DFT results

At the r²SCAN level, a V_Ga + 3H complex near the amorphous SiO2/amorphous InGaZnO4 interface (2.6 Å deep in a-InGaZnO4, measured from interface 1) (remark: one site in one model; a metastable level in HSE06; the glass itself may hold the carrier; the passivant doesn't stay bonded at the defect; includes a wider rearrangement of the stack; an unsure charge correction; the same calculation in HSE06 missed its lab check) shows a (+5/+4) charge transition level above the VBM of amorphous InGaZnO4 of 0.38 eV.